DFT results

orthorhombic Ba4Lu3HO7I2 [#63] by r2SCAN meta-GGA → ΔHf -2.96 eV/atom
orthorhombic Ni4Pt4Cu3In4Sn4 [#38] by r2SCAN meta-GGA → K0 139 GPa
orthorhombic NaGaTi2O6 [#63] by HSE06 hybrid DFT → calculated direct band gap 4.97 eV
cubic In3Bi [#221], (100) face by r2SCAN+rVV10 → surface energy γ 0.48 J/m2
Pr12AlGe8Si3 [Amm2], (001) surface by r2SCAN meta-GGA → non-dissociative N2 adsorption energy with the r2SCAN functional -1.27 eV
tetragonal Rh2TlAs2 [#139] by GGA-PBEsol → ΔHf -0.34 eV/atom
triclinic Ca47Sc2Al17 [#1] by r2SCAN meta-GGA → ΔHf -0.14 eV/atom
orthorhombic BaLu2O4 [#63] by r2SCAN meta-GGA → K0 133 GPa
BaSrCu2 [Pmmn], element: Ga by r2SCAN meta-GGA → average binding energy Eb of Ga in the voids of the host lattice 0.760 eV/atom, volumetric strain ΔV/V0 due to filling with Ga 12.7 %, incorporated Ga content x (atoms/f.u.) 1, decomposition energy after filling with gallium (negative if stable) 77 meV atom⁻¹
rhombohedral Mg3WO6 [#146] by r2SCAN meta-GGA → calculated band gap 3.76 eV
Ca9As2Se6 [P-31m], neutral Se vacancy, Se-rich by r2SCAN meta-GGA → formation energy E_f 4.80 eV
tetragonal K2Ta3Ru8In2Sn5 [#123] by r2SCAN+rVV10 → atomic volume 18.5 Å^3/atom